- Ba2HgO2Br2 in C2/m: r²SCAN+D4 electron band mass 0.54 m₀
- Ba3ZnO4 in R-3c, neutral Ba monovacancy, supercell size: 32 atoms, reference: pure elements: optB88-vdW (remark: doubtful: it includes the strain energy of another functional's geometry) energy of formation 7.4 eV
- (1 1 0)-oriented Ti2NbCo surface in P4/mmm, slab thickness = 4.2 Å: MVS work function 4.2 eV
- Ti6RuFe, (100) slab, thickness ≈ 11 Å, indexed as {110} in the underlying tetragonal cell, Co substituted for the outermost Fe: GGA-PBEsol density of states N(E) averaged over approximately EF ± 0.2 eV 1.151 states/eV per atom
- Ga7Al3 in C2/m: r²SCAN+D4 calculated band-gap energy 0.0 eV
- NbPd3Zn2 in P4/mmm, (110) surface, 6.0 Å film: r²SCAN density of states N(E) averaged over approximately EF ± 0.2 eV 0.537 states/eV per atom
- PbBi2S4 in R-3m, isolated sheet, 2-layer stack: HISS+SOC electron affinity (EA) 5.8 eV
- Ta4NbW11 in P-4m2: PET-MAD-S 1.6 (machine-learned potential) elastic stiffness coefficient c44 103.5 GPa, ν_VRH 0.291
- Cu2SnCl6, neutral Cu monovacancy in a sheet, 36-site supercell: r²SCAN+D3(BJ)-ATM total spin moment per cell 1 Bohr magnetons, highest spin magnetic moment among all atomic sites 0.229 Bohr magnetons
- RbAcIn2Br6 in R3, Hg substitutional on In (site 1 of 2), 1/6 substitution: PBEsol+SOC total spin moment per cell 0.999 Bohr magnetons, highest spin magnetic moment among all atomic sites 0.329 Bohr magnetons, max. abs. orbital moment on a single atom 0.004 Bohr magnetons
- Sc2InGa4AlAs8 in Pm: HSE ρ 4.596 g/cm³, mean NN distance 2.492 Å, unit-cell parameter a 6.833 Å, cell parameter along the b axis 4.100 Å, unit cell dimension c 14.31 Å, conventional-cell β 90.16 deg
- (1 0 0)-oriented Zr3W3N4 surface in C2, slab thickness = 3.9 Å: HSE work function 3.2 eV
- Cd2ZnSe3 in P3m1, Ag substituting for Cd (site 2 of 2), 1 in 8: GGA-PBEsol (remark: doubtful: the moment doesn't fit the electron count, so bands are partly filled on this k-mesh) total spin moment per cell 0.545 Bohr magnetons, highest spin magnetic moment among all atomic sites 0.078 Bohr magnetons
- V3CoNi2Si3 in P3m1, (11-20) surface, 3.7 Å film: r²SCAN (remark: doubtful) density of states N(E) averaged over approximately EF ± 0.2 eV 0.619 states/eV per atom, near-EF spin polarization 24.29 %, highest spin magnetic moment among all atomic sites 2.062 Bohr magnetons
- Pb2OClI in C2/m, S substitutional on O, 1/6 substitution: GGA-PBEsol substitution energy E_sub 1.7 eV
- Cd4Si3GeP4As4 in P1: r²SCAN formation energy per atom -0.2 eV per atom
- Fe2PtNi in I4/mmm, Ru substitutional on Fe, 1/16 substitution: GGA-PBEsol substitution energy E_sub 0.6 eV
- (1 0 0)-oriented Ba2SnBi2 surface in P4/mbm, slab thickness = 8.4 Å: HSE calculated band-gap energy 0.0 eV
- In2AlN3 in P3m1, neutral In monovacancy (site 3 of 4), 36-site supercell: GGA-PBEsol total spin moment per cell 2.999 Bohr magnetons, highest spin magnetic moment among all atomic sites 0.476 Bohr magnetons
- Mg2Sc2Ti in Fmmm: GGA-PBEsol density of states N(E) averaged over approximately EF ± 0.4 eV 0.930 states/eV per atom
- Ca6MoO8 in Fm-3m, neutral Mo self-interstitial, 30-site supercell: HSE (remark: doubtful) total spin moment per cell 4 Bohr magnetons, highest spin magnetic moment among all atomic sites 2.434 Bohr magnetons
- Hf2TaSnS8 in P3m1, La substituting for Hf (site 2 of 2), 1 in 8: MS0 density of states N(E) averaged over approximately EF ± 0.4 eV 0.264 states/eV per atom
- LaAu2Zn2 in I4/mmm: r²SCAN+SOC density of states N(E) averaged over approximately EF ± 0.2 eV 0.548 states/eV per atom
- Hf3Zr3Ti2N8 in Cm, neutral N self-interstitial, 48-site supercell: GGA-PBEsol density of states N(E) averaged over approximately EF ± 0.4 eV 0.330 states/eV per atom